Simulation summary

Within PBEsol on HSE06 geometries, a Mg_{Al}-Y_{Al} pair in wurtzite AlN (charge 0, spin 1/2, about Cs symmetry, nucleus: Al with 4 N at 1.85 to 1.88 Å, 1.87 Å from the atom with the most spin, mean of 2 alike) (remark: the isotropic part lacks core polarization) is found to have an isotropic ²⁷Al hyperfine coupling a of -17.2 MHz and an axial ²⁷Al hyperfine coupling b (A∥ = a + 2b) of 0.44 MHz.

An O atom (neighbours Ga at 1.87 Å (which has 4 O), Ga at 1.92 Å (4 O), Ga at 1.93 Å (3 O); 2.7 Å from the defect) at an O vacancy holding one H (charge 0; as H on metal; the missing O was bonded to 1 In and 2 Ga; nearest metals Ga at 1.7 Å, In at 2.2 Å, Ga at 2.9 Å, Ga at 3.2 Å and Ga at 3.6 Å) in amorphous In-Ga-Zn oxide (In:Ga:Zn = 1:4:1) was studied in LAK on r2SCAN geometries (remark: a learned potential made the glass; it may ionize in a larger cell; this form is never the stable one in HSE06), where its net s spin on the atom (in its PAW sphere) equals 0.016 electrons and its net p spin on the atom (in its PAW sphere) equals 0.076 electrons.

Within r2SCAN+rVV10 in VASP, acetic acid adsorbed on Ge(111), with one Cl on each top Ge atom (coverage 0.80 per nm², intact) (remark: not checked against measurements) is found to have an adsorption energy (negative if bound) of -0.25 eV.

Within HSE06 on r2SCAN geometries, an O atom (bonded to 2 In and 2 Ga; 3.96 Å from the defect) at interstitial H (charge +1; as a hydroxyl; nearest metals Ga at 2.4 Å, Zn at 2.6 Å, Ga at 2.7 Å, Ga at 3.3 Å and In at 3.4 Å) in amorphous multicomponent oxide with In, Ga and Zn cations in a mole ratio of 1:2:1 (remark: such values missed their lab check; a learned potential made the glass) is found to have a quadrupole coupling C_Q of ¹⁷O of 2.93 MHz.

Within rev-vdW-DF2, an ordered monolayer of the aminosilane C15H35NOSi (O-H* + R-SiMe2(NMe2) → O-SiMe2R* + HNMe2, R = 11-hydroxyundecyl) on 4H-SiC (0001) bearing a single OH on each uppermost Si atom (3.05 molecules per nm², 1 per cell) (remark: this kind of calculation missed its lab check; on the hexagonally stacked one of this polytype's two terraces; such changes were mostly too negative; the uncoated slab has two close forms, which differ in work function) is found to have a change in work function on coating (the step in the vacuum level, with no band bending) of -0.33 eV.

a Ga dangling bond (backed by two As and one O) with added O near the interface of Al2O3 on cation-terminated In0.5Ga0.5As(001) (0.4 Å into the In0.5Ga0.5As from interface 1, the upper cation-terminated (001) face of In0.5Ga0.5As against Al2O3) was studied in r2SCAN (remark: one site in one model; shallow levels aren't counted; a lower structure may be missing; the passivant also bonds to other atoms; includes a wider rearrangement of the stack), where its stable charge with the Fermi level at the VBM of In0.5Ga0.5As equals 1 e and its stable charge with the Fermi level at the CBM of In0.5Ga0.5As equals -1 e.

Within r2SCAN, an Al_{Hf}-Cu_{i} pair in monoclinic HfO2 (charge +2, atom: Cu with 4 O at 1.81 to 1.85 Å, 1 Al at 2.52 Å and 1 Hf at 2.67 Å, part of the defect) is found to have a Bader charge of Cu (ground state) of 1.16 e.

Within rev-vdW-DF2, the reaction Al(CH3)2(Cp)* → Al(CH3)(Cp)* + CH3* on Al-terminated NiAl(100) (remark: this method missed its lab check; an adsorbate's ring lies on the surface, and has nearly left its metal) is found to have an activation barrier from the adsorbed reactant of 0.49 eV.